DFT results

Task: estimate the HSE06 on r2SCAN geometries result for an O atom (neighbours Ga at 1.81 Å (which has 3 O), In at 2.16 Å (5 O), In at 2.18 Å (6 O); 3.17 Å from the defect) at an O vacancy (charge +1; the missing O was bonded to 3 In and 1 Ga; nearest metals In at 1.8 Å, Ga at 2.0 Å, In at 2.5 Å, In at 2.6 Å and Zn at 3.2 Å) in low-density amorphous InGaZnO4 (5.53 g/cm³) (remark: a learned potential made the glass; this form is never the stable one in HSE06).
Answer: net s spin on the atom (in its PAW sphere) 0.004 electrons and net p spin on the atom (in its PAW sphere) 0.054 electrons